Ca2MoCrO6 (P4/mmm); PBE+U; calculated band gap on the k-point mesh, which may exceed the true gap (0 if below 0.1 eV): 0.99 eV
Cr1 F6 Fe1 Rb1 (Imma, #74); PBE+U; calculated band gap on the k-point mesh, which may exceed the true gap (0 if below 0.1 eV): 2.25 eV
Bi1 Fe2 La2 Zn3 (Cmcm, #63); DFT-PBE; calculated band gap on the k-point mesh, which may exceed the true gap (0 if below 0.1 eV): 0.00 eV
Co1 F9 Fe2 K3 (P4/mmm, #123); DFT (r2SCAN); calculated band gap on the k-point mesh, which may exceed the true gap (0 if below 0.1 eV): 0.00 eV
Bi1 Li2 O8 V3 (C2/c, #15); PBE+U; calculated band gap on the k-point mesh, which may exceed the true gap (0 if below 0.1 eV): 1.19 eV
B4 Ni6 Sr1 (P-3m1, #164); DFT-PBE; calculated band gap on the k-point mesh, which may exceed the true gap (0 if below 0.1 eV): 0.00 eV
Ni4 P2 Tm1 (P4₂/mnm, #136); DFT-PBE (remark: 4f levels left out); calculated band gap on the k-point mesh, which may exceed the true gap (0 if below 0.1 eV): 0.00 eV
Co1 Cu1 F6 Li1 (Cmm2, #35); DFT (r2SCAN); calculated band gap on the k-point mesh, which may exceed the true gap (0 if below 0.1 eV): 0.23 eV
Cr1 O8 Sc1 V2 (C2/m, #12); PBE+U; calculated band gap on the k-point mesh, which may exceed the true gap (0 if below 0.1 eV): 2.73 eV
In1 Mo4 O17 V2 (P-3m1, #164); DFT (r2SCAN); calculated band gap on the k-point mesh, which may exceed the true gap (0 if below 0.1 eV): 0.00 eV
Ag3 O3 V1 (I-43m, #217); DFT (r2SCAN); calculated band gap on the k-point mesh, which may exceed the true gap (0 if below 0.1 eV): 2.14 eV
Au1 Fe1 Mn1 O4 (Pnma, #62); PBE+U; calculated band gap on the k-point mesh, which may exceed the true gap (0 if below 0.1 eV): 0.00 eV